DFT results

Formula; Space group; Method; Swelling on filling with Li [%]; Mean voltage on filling with Li [V]; Energy above rivals once filled with Li [meV per atom]; Li atoms taken up per formula unit; Mean binding energy of Li in the voids [eV]
α-MnMoO4-type chromium(III) vanadate; -; r²SCAN+U; 7.2; 2.02; 151; 1; 2.02
Ba2VO4; P21/c; r²SCAN+U; 1.7; 0.38; 47; 1; 0.38